Calculated properties

* As2 Ga6 P1 Sb3 (space group #156): PET-OMat-S (machine-learned potential) K0 52 GPa
* elemental potassium (space group #229): PBE K0 4 GPa; vs experiment: bulk modulus = 3.3 GPa (300 K)
* In1 Te1 Th1 (space group #129), on the lattice of ThBiTe: PBEsol K0 55 GPa
* Cd1 Hg1 Mg1 Te3 (space group #156): PET-OMAD-S (machine-learned potential) K0 37 GPa